Calculated properties

Within r²SCAN, Sr5(AsO4)3Cl (P63/m) is found to have a static dielectric constant of 10.1.
NaAsS₂ (C2/c, monoclinic) was studied in GGA-PBEsol, where its static dielectric constant equals 34.8.